With HSE, we obtain for F on N's site next to Mn on Ga's site in wurtzite GaN (P63mc) (in its lowest form at each charge) (remark: not checked against measurements) a transition level above the valence band top at a hydrostatic volume change of -1.5% (+1/-1) of 3.034 eV, a transition level above the valence band top at a hydrostatic volume change of +1.5% (+1/-1) of 3.032 eV, a transition level above the valence band top at -2% biaxial strain in the (001) plane (+1/-1) of 2.845 eV, a transition level above the valence band top at -1% strain under uniaxial stress along [100] in the most favourable orientation (+1/-1) of 2.951 eV and a transition level above the valence band top at +1% strain under uniaxial stress along [100] in the most favourable orientation (+1/-1) of 3.019 eV. Calculations on the Y_Al-B_Al complex in AlN (ground-state configuration in each charge state) with HSE (remark: not checked against measurements) yield a transition level above the valence band top at a hydrostatic volume change of -1.5% (0/-1) of 5.546 eV, a transition level above the valence band top at a hydrostatic volume change of +1.5% (0/-1) of 5.430 eV, a transition level above the valence band top at -1% strain under uniaxial stress along [100] in the most favourable orientation (0/-1) of 5.523 eV and a transition level above the valence band top at +1% strain under uniaxial stress along [100] in the most favourable orientation (0/-1) of 5.418 eV. With HSE, we obtain for B on Mg's site next to Li on Mg's site in MgO (Fm-3m) (in its lowest form at each charge) (remark: the supercell may bias an open shell's anisotropy; not checked against measurements) a transition level above the valence band top at a hydrostatic volume change of -1.5% (0/-1) of 6.367 eV, a transition level above the valence band top at a hydrostatic volume change of +1.5% (0/-1) of 6.350 eV, a transition level above the valence band top at -2% biaxial strain in the (001) plane in the most favourable orientation (0/-1) of 6.337 eV, a transition level above the valence band top at -1% strain under uniaxial stress along [110] in the most favourable orientation (0/-1) of 6.321 eV and a transition level above the valence band top at +1% strain under uniaxial stress along [110] in the most favourable orientation (0/-1) of 6.300 eV. Calculations on the W_Hf-Mg_Hf complex in ordered Hf₀.₅Zr₀.₅O₂ (Pc) (alloy with ordered site occupancies, energetically preferred defect structure taken separately for each charge) with HSE (remark: the supercell may bias an open shell's anisotropy; its two charges lie on unlike sites or axes; not checked against measurements) yield a transition level above the valence band top at a hydrostatic volume change of -1.5% (0/-1) of 3.460 eV, a transition level above the valence band top at a hydrostatic volume change of +1.5% (0/-1) of 3.458 eV, a transition level above the valence band top at -2% biaxial strain in the (001) plane (0/-1) of 3.461 eV, a transition level above the valence band top at -1% strain under uniaxial stress along [100] (0/-1) of 3.421 eV and a transition level above the valence band top at +1% strain under uniaxial stress along [100] (0/-1) of 3.486 eV. Calculations on Ga on Ge's site next to a vacancy of Ge in diamond-cubic Ge (Fd-3m) (in its lowest form at each charge) with HSE (remark: the spin is unsure) yield a transition level above the valence band top at a hydrostatic volume change of -1.5% (0/-1) of 0.137 eV, a transition level above the valence band top at a hydrostatic volume change of +1.5% (0/-1) of 0.142 eV, a transition level above the valence band top at +2% biaxial strain in the (001) plane in the most favourable orientation (0/-1) of 0.021 eV, a transition level above the valence band top at -1% strain under uniaxial stress along [110] in the most favourable orientation (0/-1) of 0.118 eV and a transition level above the valence band top at +1% strain under uniaxial stress along [110] in the most favourable orientation (0/-1) of 0.119 eV. Calculations on the Sr_Zr-C_O complex in monoclinic ZrO₂ (ground-state configuration in each charge state) with HSE (remark: the supercell may bias an open shell's anisotropy; its two charges lie on unlike sites or axes; not checked against measurements) yield a transition level above the valence band top at a hydrostatic volume change of -1.5% (0/-1) of 3.417 eV, a transition level above the valence band top at a hydrostatic volume change of +1.5% (0/-1) of 3.328 eV, a transition level above the valence band top at -2% biaxial strain in the (001) plane (0/-1) of 3.879 eV, a transition level above the valence band top at -1% strain under uniaxial stress along [100] (0/-1) of 3.465 eV and a transition level above the valence band top at +1% strain under uniaxial stress along [100] (0/-1) of 3.225 eV. Calculations on Ge on C's site next to Mg on C's site in C (Fd-3m) (in its lowest form at each charge) with HSE yield a transition level above the valence band top at a hydrostatic volume change of -1.5% (+1/0) of 0.458 eV, a transition level above the valence band top at a hydrostatic volume change of +1.5% (+1/0) of 0.485 eV, a transition level above the valence band top at -2% biaxial strain in the (001) plane in the most favourable orientation (+1/0) of 0.398 eV, a transition level above the valence band top at +2% biaxial strain in the (001) plane in the most favourable orientation (+1/0) of 0.380 eV, a transition level above the valence band top at -1% strain under uniaxial stress along [110] in the most favourable orientation (+1/0) of 0.418 eV and a transition level above the valence band top at +1% strain under uniaxial stress along [110] in the most favourable orientation (+1/0) of 0.429 eV. With HSE, we obtain for the Y_Al-La_Al complex in α-Al₂O₃ (ground-state configuration in each charge state) (remark: the supercell may bias an open shell's anisotropy; not checked against measurements) a transition level above the valence band top at a hydrostatic volume change of -1.5% (+1/0) of 0.985 eV, a transition level above the valence band top at a hydrostatic volume change of +1.5% (+1/0) of 0.956 eV, a transition level above the valence band top at -2% biaxial strain in the (001) plane (+1/0) of 0.984 eV, a transition level above the valence band top at +2% biaxial strain in the (001) plane (+1/0) of 0.751 eV, a transition level above the valence band top at -1% strain under uniaxial stress along [100] in the most favourable orientation (+1/0) of 0.977 eV and a transition level above the valence band top at +1% strain under uniaxial stress along [100] in the most favourable orientation (+1/0) of 0.955 eV. With HSE, we obtain for the S_O-Mg_Si complex in α-quartz SiO₂ (ground-state configuration in each charge state) (remark: the supercell may bias an open shell's anisotropy; not checked against measurements) a transition level above the valence band top at a hydrostatic volume change of -1.5% (0/-1) of 3.978 eV, a transition level above the valence band top at a hydrostatic volume change of +1.5% (0/-1) of 3.859 eV, a transition level above the valence band top at -2% biaxial strain in the (001) plane (0/-1) of 4.184 eV, a transition level above the valence band top at +2% biaxial strain in the (001) plane (0/-1) of 3.609 eV, a transition level above the valence band top at -1% strain under uniaxial stress along [100] in the most favourable orientation (0/-1) of 3.981 eV and a transition level above the valence band top at +1% strain under uniaxial stress along [100] in the most favourable orientation (0/-1) of 3.890 eV. With HSE, we obtain for a Nb_Ga center in GaP (ground-state configuration in each charge state) (remark: the spin is unsure; not checked against measurements) a transition level above the valence band top at a hydrostatic volume change of -1.5% (0/-1) of 2.134 eV, a transition level above the valence band top at a hydrostatic volume change of +1.5% (0/-1) of 2.154 eV, a transition level above the valence band top at -2% biaxial strain in the (001) plane in the most favourable orientation (0/-1) of 1.986 eV, a transition level above the valence band top at -1% strain under uniaxial stress along [110] in the most favourable orientation (0/-1) of 2.066 eV and a transition level above the valence band top at +1% strain under uniaxial stress along [110] in the most favourable orientation (0/-1) of 2.102 eV. Calculations on the Zr_Ga-Zn_Ga complex in monoclinic Ga₂O₃ (ground-state configuration in each charge state) with HSE (remark: the supercell may bias an open shell's anisotropy; its two charges lie on unlike sites or axes; not checked against measurements) yield a transition level above the valence band top at a hydrostatic volume change of -1.5% (+1/0) of 0.615 eV, a transition level above the valence band top at a hydrostatic volume change of +1.5% (+1/0) of 0.616 eV, a transition level above the valence band top at -2% biaxial strain in the (001) plane (+1/0) of 0.510 eV, a transition level above the valence band top at +2% biaxial strain in the (001) plane (+1/0) of 0.645 eV, a transition level above the valence band top at -1% strain under uniaxial stress along [100] (+1/0) of 0.582 eV and a transition level above the valence band top at +1% strain under uniaxial stress along [100] (+1/0) of 0.647 eV. With HSE, we obtain for interstitial Fe in monoclinic HfO2 (P21/c) (in its lowest form at each charge) (remark: the supercell may bias an open shell's anisotropy; not checked against measurements) a transition level above the valence band top at a hydrostatic volume change of -1.5% (+3/+2) of 1.802 eV, a transition level above the valence band top at a hydrostatic volume change of +1.5% (+3/+2) of 1.825 eV, a transition level above the valence band top at -2% biaxial strain in the (001) plane (+3/+2) of 1.825 eV, a transition level above the valence band top at +2% biaxial strain in the (001) plane (+3/+2) of 1.853 eV, a transition level above the valence band top at -1% strain under uniaxial stress along [100] (+3/+2) of 1.799 eV and a transition level above the valence band top at +1% strain under uniaxial stress along [100] (+3/+2) of 1.816 eV. With HSE, we obtain for the Au_Si-Al_Si complex in Si (ground-state configuration in each charge state) (remark: the spin is unsure) a transition level above the valence band top at a hydrostatic volume change of -1.5% (0/-1) of 0.583 eV, a transition level above the valence band top at a hydrostatic volume change of +1.5% (0/-1) of 0.599 eV, a transition level above the valence band top at -2% biaxial strain in the (001) plane in the most favourable orientation (0/-1) of 0.373 eV, a transition level above the valence band top at +2% biaxial strain in the (001) plane in the most favourable orientation (0/-1) of 0.357 eV, a transition level above the valence band top at -1% strain under uniaxial stress along [110] in the most favourable orientation (0/-1) of 0.491 eV and a transition level above the valence band top at +1% strain under uniaxial stress along [110] in the most favourable orientation (0/-1) of 0.496 eV. Calculations on the Ti_Si-C_Si complex in beta-Si₃N₄ (ground-state configuration in each charge state) with HSE (remark: the supercell may bias an open shell's anisotropy; its two charges lie on unlike sites or axes; not checked against measurements) yield a transition level above the valence band top at a hydrostatic volume change of -1.5% (0/-1) of 3.540 eV, a transition level above the valence band top at a hydrostatic volume change of +1.5% (0/-1) of 3.189 eV, a transition level above the valence band top at +2% biaxial strain in the (001) plane (0/-1) of 2.688 eV, a transition level above the valence band top at -1% strain under uniaxial stress along [100] in the most favourable orientation (0/-1) of 3.406 eV and a transition level above the valence band top at +1% strain under uniaxial stress along [100] in the most favourable orientation (0/-1) of 3.220 eV.